First-principles data

first transition state in the aqueous cleavage of the Si-O bond of SiF-O at a bridgehead of the cage Si(OSiH2O)3SiH (a cluster model of SiO2) by HF2⁻, 3 further explicit waters, etchant at 1 mol/L, associative path; at this point: Si-F forms by ωB97M-V/SMD//B3LYP-D4 -> Wiberg bond order (WBO) of the silicon–oxygen bond to the leaving group 0.65, intrinsic atomic orbital partial charge on the central silicon atom 1.96 e, charge of the departing O atom in the intrinsic atomic orbital basis -1.02 e, Wiberg bond index of the forming Si–F bond 0.21
the third transition state in the aqueous cleavage of the Si-O bond of SiF3-OTi(OH)3 (a cluster model of a silicate of Ti) by HF with H3O⁺, 3 further explicit waters, etchant at 1 mol/L, its parts already together, associative path; at this point: Si-O breaks and H transfer by ωB97M-V/SMD//B3LYP-D4 -> Wiberg bond order (WBO) of the silicon–oxygen bond to the leaving group 0.18, intrinsic atomic orbital partial charge on the central silicon atom 2.01 e, charge of the departing O atom in the intrinsic atomic orbital basis -0.54 e
reaction intermediate for cleavage of the Si–O bond in Si(OH)2F-OSi(OH)3 (SiO2 cluster model) by H3PO4 in aqueous solution, 2 further explicit waters, etchant at 1 mol/L, associative path; at this point: adduct by ωB97M-V/SMD//B3LYP-D4 -> Wiberg bond order (WBO) of the silicon–oxygen bond to the leaving group 0.65, intrinsic atomic orbital partial charge on the central silicon atom 1.94 e, charge of the departing O atom in the intrinsic atomic orbital basis -1.02 e
second transition state in the aqueous cleavage of the Si-O bond of SiF3-OSn(OH)3 (a cluster model of a silicate of Sn) by HF with H3O⁺, 3 further explicit waters, etchant at 1 mol/L, its parts already together, associative path; at this point: H transfer by ωB97M-V/SMD//B3LYP-D4 -> Wiberg bond order (WBO) of the silicon–oxygen bond to the leaving group 0.66, intrinsic atomic orbital partial charge on the central silicon atom 2.05 e, charge of the departing O atom in the intrinsic atomic orbital basis -0.92 e
INT2 for Si–O cleavage by HF in the SiO2 cluster model SiF3-OSiH3 in aqueous solution, 4 further explicit waters, etchant at 1 mol/L, associative path; at this point: adduct by ωB97M-V/SMD//B3LYP-D4 -> Wiberg bond order (WBO) of the silicon–oxygen bond to the leaving group 0.53, intrinsic atomic orbital partial charge on the central silicon atom 1.98 e, charge of the departing O atom in the intrinsic atomic orbital basis -0.98 e
transition state 1 of aqueous acid hydrolysis by H3O⁺ cleaving the Si-O bond of Si(OH)3-OSi(OSiH3)3, modelling SiO2, 3 further explicit waters, etchant at 1 mol/L, associative path; at this point: Si-O forms and H transfer by ωB97M-V/SMD//B3LYP-D4 -> Wiberg bond order (WBO) of the silicon–oxygen bond to the leaving group 0.45, intrinsic atomic orbital partial charge on the central silicon atom 1.88 e, charge of the departing O atom in the intrinsic atomic orbital basis -0.88 e, Wiberg bond index of the forming Si–O bond 0.36
second transition state in the aqueous cleavage of the Si-O bond of Si(OH)3-OB(OH)2 (a cluster model of borosilicate glass) by H3PO4 with H3O⁺, 3 further explicit waters, etchant at 1 mol/L, its parts already together, associative path; at this point: H transfer by ωB97M-V/SMD//B3LYP-D4 -> Wiberg bond order (WBO) of the silicon–oxygen bond to the leaving group 0.45, intrinsic atomic orbital partial charge on the central silicon atom 1.88 e, charge of the departing O atom in the intrinsic atomic orbital basis -0.78 e
third intermediate in breaking the Si-O bond of the SiO2 model cluster SiF3-OSiH3 with HF2⁻ ions in water, 6 further explicit waters, etchant at 1 mol/L, associative path; at this point: adduct by ωB97M-V/SMD//B3LYP-D4 -> Wiberg bond order (WBO) of the silicon–oxygen bond to the leaving group 0.41, intrinsic atomic orbital partial charge on the central silicon atom 2.00 e, charge of the departing O atom in the intrinsic atomic orbital basis -0.86 e
fourth intermediate in the aqueous cleavage of the Si-O bond of SiF3-OSn(OH)3 (a cluster model of a silicate of Sn) by OH⁻, 3 further explicit waters, etchant at 1 mol/L, associative path; at this point: adduct by ωB97M-V/SMD//B3LYP-D4 -> Wiberg bond order (WBO) of the silicon–oxygen bond to the leaving group 0.43, intrinsic atomic orbital partial charge on the central silicon atom 1.94 e, charge of the departing O atom in the intrinsic atomic orbital basis -0.84 e
the third transition state in the aqueous cleavage of the Si-O bond of Si(CH3)F2-OSiH3 (a cluster model of a low-k organosilicate) by HF, 3 further explicit waters, etchant at 1 mol/L, associative path; at this point: Si-O breaks by ωB97M-V/SMD//B3LYP-D4 -> Wiberg bond order (WBO) of the silicon–oxygen bond to the leaving group 0.21, intrinsic atomic orbital partial charge on the central silicon atom 1.96 e, charge of the departing O atom in the intrinsic atomic orbital basis -0.88 e
the third transition state in the aqueous cleavage of the Si-O bond of SiF3-OHf(OH)3 (a cluster model of a silicate of Hf) by acid hydrolysis with H3O⁺, 3 further explicit waters, etchant at 1 mol/L, associative path; at this point: Si-O breaks by ωB97M-V/SMD//B3LYP-D4 -> Wiberg bond order (WBO) of the silicon–oxygen bond to the leaving group 0.14, intrinsic atomic orbital partial charge on the central silicon atom 2.08 e, charge of the departing O atom in the intrinsic atomic orbital basis -0.82 e
TS1 in water for the OH⁻ ion breaking the Si-O linkage of Si(CH3)(OH)2-OSiH3 (cluster model for a low-k organosilicate dielectric), no further explicit waters, etchant at 1 mol/L, associative path; at this point: Si-O forms by ωB97M-V/SMD//B3LYP-D4 -> Wiberg bond order (WBO) of the silicon–oxygen bond to the leaving group 0.64, intrinsic atomic orbital partial charge on the central silicon atom 1.80 e, charge of the departing O atom in the intrinsic atomic orbital basis -1.03 e, Wiberg bond index of the forming Si–O bond 0.20